[r2SCAN] Pd2AgAu2 (Cmmm), (100) surface: E_surf = 1.33 J m-2
[r²SCAN+rVV10] ZrNbWO10As (P2): formation energy per atom = -2.46 eV/atom
[r2SCAN] Re2NbB (Cmcm): B_0 = 326 GPa
[r2SCAN] Hf3Sc2N4 (P-3m1): formation energy per atom = -1.89 eV/atom
[r2SCAN] TaHfC2 (I41/amd), (100)-oriented surface: work function φ = 3.28 eV
[r2SCAN] CuCs2SbSe4 (Fddd): formation energy per atom = -0.76 eV/atom
[r2SCAN] Au7Pd5 (C2/m): formation energy per atom = -0.11 eV/atom
[r²SCAN+rVV10] In2MgTe4 (I-4): theoretical density = 5.15 g cm⁻³, energy relative to competing phases = -11 meV atom⁻¹, cohesive energy per atom = 3.05 eV/atom [experimental value: In2MgTe4 (β-Cu2HgI4 type, I-42m): density 5.39 g/cm³]